HSE06 hybrid DFT predicts that Cs₂PtH₄ [I4/mmm] has a theoretical min. direct gap of 3.700 eV.

DFT-LDA gives CaCdO₂ [R3̄m] (remark: without LO-TO splitting) a highest Γ-point phonon frequency of 468 1/cm.

PET-MAD-S 1.6+D3(BJ) (machine-learned potential) predicts that Rb₄SSe [P4/mmm] has a K0 of 17 GPa.

DFT-LDA gives Y₂PtCu [Amm2] (remark: doubtful: it includes the strain energy of another functional's geometry) a ΔEf of -0.8 eV per atom.

HSE06 hybrid DFT gives Mn₃Pd [Pm3̄m] a net magnetic moment μ of 2.9 Bohr magnetons per atom.

In experiments on Al0.5In0.5N (alloy, wurtzite, P63mc), the optical gap is 2.56 eV (film, sputtered on sapphire, degenerate n-type 10^20-10^21 cm-3, Burstein-Moss shifted). HSE06@PBE gives InAlN₂ [P4̄m2] a theoretical band gap of 2.3 eV.

RPA@r2SCAN gives BaSr3O8 [Immm] (remark: doubtful: the cell and its end members may not have kept one structure) a mixing energy relative to BaO₂ and SrO₂ in the I4/mmm structure of 24.08 meV per atom.

DFT (PBEsol) gives Zn₅OSe₄ [I4̄m2] a theoretical min. direct gap of 0.869 eV.